Calculated properties

When Ca2CrOsO6 in P21/c is calculated with DFT (r2SCAN), the magnetic moment is 0.00 μB/atom.

When Cu2IBr in C2/m, #12 is calculated with DFT (r2SCAN), the magnetic moment is 0.00 μB/atom.